Ge-Si bond breaking by HF2⁻(aq) in SiGe modeled as a Ge(SiH3)(OH)2-SiH3 cluster, 3 further explicit waters, etchant at 1 mol/L, associative path; ωB97M-V/SMD//B3LYP-D4 (remark: this method missed its lab check); electronic energy ΔE of the product complex referenced to the free reactants: -92.2 kJ mol⁻¹
aqueous Si(NHSiH3)2(OH)-OSiH3 + HF reaction (Si–O cleavage, silicon oxynitride cluster model), 3 further explicit waters, etchant at 1 mol/L, associative path; ωB97M-V/SMD//B3LYP-D4 (remark: this method missed its lab check); electronic energy ΔE of the product complex referenced to the free reactants: -41.8 kJ mol⁻¹